Calculated properties

Task: estimate the HSE06 hybrid DFT result for monoclinic Ba₂LaCeTi₂N₆ (P2₁).
Answer: theoretical band-gap energy 1.97 eV